First-principles data

r2SCAN, of the electrons alone, at long wavelengths gives sodium peroxide (Na2O2) (space group Pa-3) a n_max − n_min of 0.000 and a refractive index n of 1.511.

r2SCAN, of the electrons alone, at long wavelengths predicts that BeSn(PO4)2 (space group P-4) has a n_max − n_min of 0.042 and a refractive index n of 1.610.

r2SCAN, of the electrons alone, at long wavelengths predicts that NaWO2N (space group P212121) has a n_max − n_min of 0.178 and a refractive index n of 2.601.

r2SCAN, of the electrons alone, at long wavelengths predicts that HfNF (space group R-3m) has a n_max − n_min of 0.284 and a refractive index n of 2.256.

r2SCAN, of the electrons alone, at long wavelengths gives BeF2 (space group P6/m) a n_max − n_min of 0.010 and a refractive index n of 1.243. In the lab, BeF2 (amorphous, glass) shows a refractive index of 1.27 (at 589 nm).

HSE06, of the electrons alone, at long wavelengths predicts that trigonal lithium hexafluorozirconate has a n_max − n_min of 0.010 and a refractive index n of 1.470.

r2SCAN, of the electrons alone, at long wavelengths gives Mo2O6·H2O (space group Cmc21) a n_max − n_min of 0.538 and a refractive index n of 2.130.

r2SCAN, of the electrons alone, at long wavelengths predicts that cesium dichlorobromide (CsBrCl2) (space group R-3m) has a n_max − n_min of 0.576 and a refractive index n of 1.819.

r2SCAN, of the electrons alone, at long wavelengths predicts that ordered Na0.2Li0.8I (space group Cmc21) has a n_max − n_min of 0.012 and a refractive index n of 1.719.

r2SCAN, of the electrons alone, at long wavelengths gives Na2Al2O(BO3)2 (space group P-31c) a n_max − n_min of 0.078 and a refractive index n of 1.550.

r2SCAN, of the electrons alone, at long wavelengths gives LiAs4O6Br (space group C2/m) a n_max − n_min of 0.351 and a refractive index n of 1.947.

r2SCAN, of the electrons alone, at long wavelengths predicts that YCuTe2 (space group P3m1) has a n_max − n_min of 0.027 and a refractive index n of 3.283.

r2SCAN, of the electrons alone, at long wavelengths predicts that NaTlO (space group R3m) has a n_max − n_min of 0.448 and a refractive index n of 2.432.

r2SCAN, of the electrons alone, at long wavelengths gives CsI3Cl2 (space group Amm2) a n_max − n_min of 0.682 and a refractive index n of 1.998.

r2SCAN, of the electrons alone, at long wavelengths predicts that DySI (space group Pmmn) has a n_max − n_min of 0.234 and a refractive index n of 2.117.

r2SCAN, of the electrons alone, at long wavelengths predicts that KCuThSe3 (space group Cmcm) has a n_max − n_min of 0.504.

r2SCAN, of the electrons alone, at long wavelengths predicts that K2Be2TeS4 (space group C2/m) has a n_max − n_min of 0.818 and a refractive index n of 2.286.

r2SCAN, of the electrons alone, at long wavelengths predicts that potassium hexafluoroarsenate (KAsF6) (space group R-3) has a n_max − n_min of 0.001 and a refractive index n of 1.383.

r2SCAN, of the electrons alone gives LuSeF (space group Pmmn) a n_max − n_min of 0.664 and a refractive index n of 2.073.

r2SCAN, of the electrons alone, at long wavelengths gives Na2ZnBr4 (space group I-42m) a n_max − n_min of 0.031 and a refractive index n of 1.601.

r2SCAN, of the electrons alone, at long wavelengths predicts that KCu3S2 (space group C2/m) has a n_max − n_min of 0.574.

r2SCAN, of the electrons alone gives ZrCl4 (space group P2/c) a n_max − n_min of 0.114 and a refractive index n of 1.775.

r2SCAN, of the electrons alone, at long wavelengths predicts that BiB3S6 (space group P-6c2) has a n_max − n_min of 0.141 and a refractive index n of 2.391.

r2SCAN, of the electrons alone, at long wavelengths predicts that NaBiTe2 (space group R-3m) has a n_max − n_min of 1.039 and a refractive index n of 3.458.

HSE06, of the electrons alone, at long wavelengths predicts that TlGaF4 (space group C2/c) has a n_max − n_min of 0.061 and a refractive index n of 1.638.

r2SCAN, of the electrons alone, at long wavelengths gives elpasolite K2NaScF6 (space group Fm-3m) a n_max − n_min of 0.000 and a refractive index n of 1.430.

r2SCAN, of the electrons alone, at long wavelengths gives MgGaF5 (space group C2221) a n_max − n_min of 0.020 and a refractive index n of 1.461.

r2SCAN, of the electrons alone, at long wavelengths gives K2PtSe2 (space group Immm) a n_max − n_min of 0.955 and a refractive index n of 2.359.

r2SCAN, of the electrons alone, at long wavelengths predicts that Na2AgAlP2 (space group Ibam) has a n_max − n_min of 0.525.

r2SCAN, of the electrons alone, at long wavelengths predicts that LiBiCl4 (space group P21/c) has a n_max − n_min of 0.078 and a refractive index n of 1.978.

r2SCAN, of the electrons alone, at long wavelengths gives lithium hexafluorostannate (Li2SnF6) (space group P-31m) a n_max − n_min of 0.002 and a refractive index n of 1.477.

r2SCAN, of the electrons alone gives InGaS2 (space group P-1) a n_max − n_min of 0.549 and a refractive index n of 2.741.